Simulation summary

HSE06 run on TiRh8 (I4/mmm), (110) surface, 5.7 Å film finished: work function = 4.65 eV
r2SCAN+SOC run on hexagonal V4InAlC2 (P-6m2, hexagonal), Vac_{C}[0] defect, 32-atom supercell finished: density of states within about 0.4 eV of the Fermi level = 0.651 states/eV per atom
SevenNet-l3i5 (machine-learned potential) run on tetragonal FeCoPtNi (I-4m2, tetragonal), V_{Co}[0] defect, relative to the pure elements, supercell of 32 atoms finished: formation energy = 0.57 eV
MACE-MPA-0 (machine-learned potential) run on monoclinic Sr5N2Se2 (C2/m, monoclinic) finished: bulk modulus = 44 GPa